Simulation summary

amorphous InGaZnO4 (cooled at 3 K/ps), In atom (bonded to 5 O; 3.86 Å from the defect) at an O vacancy (charge +2; the missing O was bonded to 1 In, 1 Ga and 2 Zn; nearest metals Zn at 1.8 Å, Zn at 1.8 Å, Ga at 2.7 Å, In at 3.0 Å and Zn at 3.0 Å) by LAK on r2SCAN geometries (remark: such values missed their lab check, which had only other elements; a learned potential made the glass; includes a lasting rearrangement of the glass) → ¹¹⁵In nuclear quadrupole coupling constant (C_Q) 158 MHz
SiO2 (amorphous, ordinary density, from bond switching), one H2O molecule by transition-state theory on rev-vdW-DF2 on r2SCAN+rVV10 geometries (remark: not checked against measurements; the glass is a bond-switching model; may hold only below about 10^4 Pa; uncertain by an order of magnitude or more; a real film may be far more permeable; in some cells a lower path may be missing) → log10 permeability in mol/(m s Pa) at 25 °C (dilute-gas limit, median of 5 cells) -20.6